Simulation summary

Task: estimate the r2SCAN+rVV10 result for TlHg2PaCl6 (space group Fm-3m).
Answer: Tl-site Vzz 0.00 ×10²¹ V/m², Hg-site Vzz 0.00 ×10²¹ V/m², Pa-site Vzz 0.00 ×10²¹ V/m², Cl-site Vzz 5.79 ×10²¹ V/m², Cl quadrupolar asymmetry parameter ηQ 0.00 and magnitude of the Cl quadrupole coupling constant 11.4 MHz

Q: What does r2SCAN+rVV10 give for C14H15ClN2 (space group P21)?
A: The Cl-site Vzz is 34.7 ×10²¹ V/m², the Cl quadrupolar asymmetry parameter ηQ is 0.10, the magnitude of the Cl quadrupole coupling constant is 68.5 MHz and the max. NQR freq. (Cl) is 34.3 MHz.

Task: estimate the DFT-r2SCAN result for Zr2CuAu3Al2 (space group P3m1).
Answer: Cu-site Vzz 1.14 ×10²¹ V/m², Cu quadrupolar asymmetry parameter ηQ 0.00, magnitude of the Cu quadrupole coupling constant 6.06 MHz and max. NQR freq. (Cu) 3.03 MHz

Q: What does DFT-r2SCAN give for TlGeSbO6 (space group P-31c)?
A: The Tl-site Vzz is -3.41 ×10²¹ V/m², the Tl quadrupolar asymmetry parameter ηQ is 0.00, the Ge-site Vzz is 1.83 ×10²¹ V/m², the Ge quadrupolar asymmetry parameter ηQ is 0.00, the magnitude of the Ge quadrupole coupling constant is 8.67 MHz and the max. NQR freq. (Ge) is 1.45 MHz.